DFT results

## the aqueous equilibrium [Zn(H2O)6]²⁺ + H2NSO3⁻ ⇌ [Zn(H2NSO3)(H2O)5]⁺ + H2O, ligand, in any protonation state: sulfamate
LC-ωPBE-D3(BJ)/SMD//B3LYP-D4 with no outer waters results
remark: the same calculation in ωB97M-V/SMD missed its lab check; the method's mean absolute error on like measurements is 8.8 log units
log10 of the complex formation constant at 25 °C: 2.4